Simulation summary

r2SCAN predicts that Sr2AuGa2 (C2/m) has a N(E_F) of 0.53 per eV per atom.

r2SCAN predicts that Sc3RuPd2Ga3 (P-62m) has a N(E_F) of 0.61 per eV per atom.

r2SCAN predicts that ZrTiCSe (P-3m1) has a N(E_F) of 0.19 per eV per atom.

r2SCAN gives Ni9Al3C (P4/mmm) a N(E_F) of 0.57 per eV per atom.

r2SCAN gives MoRhP (Pnma) a N(E_F) of 0.34 per eV per atom.

r2SCAN gives Mo4Zn5 (I4/mmm) a N(E_F) of 0.26 per eV per atom.

r²SCAN+rVV10 gives Pd3V4Te16 (C2/m) a N(E_F) of 0.38 per eV per atom.

r2SCAN predicts that Ni2Rh9Cu (P4/mmm) has a N(E_F) of 0.95 per eV per atom.

r2SCAN gives Sr3CaMg8 (R3m) a N(E_F) of 0.75 per eV per atom.

r2SCAN gives Ta2Mo9 (C2/m) a N(E_F) of 0.47 per eV per atom.

r2SCAN predicts that Sc3Cu4Si2 (P-62m) has a N(E_F) of 0.48 per eV per atom.

r2SCAN gives CeMn2B6 (Immm) a N(E_F) of 0.35 per eV per atom.

r²SCAN+rVV10 predicts that La6BiAs2S3 (C2/m) has a N(E_F) of 0.39 per eV per atom.

r2SCAN gives Ca5LaMg6 (Immm) a N(E_F) of 0.84 per eV per atom.

r2SCAN gives Zr3Cu2Zn7 (R-3m) a N(E_F) of 0.45 per eV per atom.

r2SCAN gives YRhP (P213) a N(E_F) of 0.20 per eV per atom.